Simulation summary

| crystal | space group | functional | result |
|---|---|---|---|
| monoclinic NbTe2 | C2/m | r²SCAN | r.m.s. velocity on the Fermi surface 3.63 10⁵ m/s; plasma frequency ωp along a 1.22 eV; plasma frequency for light polarized along b 3.14 eV; Drude plasma frequency for E ∥ c 1.60 eV; mean in-plane plasma energy ħω_p from r²SCAN 2.47 eV |
| Cr5B2P | I4/mcm | r²SCAN | r.m.s. velocity on the Fermi surface 2.18 10⁵ m/s; plasma frequency ωp along a 2.86 eV; plasma frequency for light polarized along b 2.86 eV; Drude plasma frequency for E ∥ c 2.70 eV |
| Ta2Al4C5 | R-3m | r²SCAN | r.m.s. velocity on the Fermi surface 5.38 10⁵ m/s; plasma frequency ωp along a 3.52 eV; plasma frequency for light polarized along b 3.52 eV; Drude plasma frequency for E ∥ c 0.99 eV |
| AuNiSb4 | P21/c | r²SCAN | r.m.s. velocity on the Fermi surface 5.45 10⁵ m/s |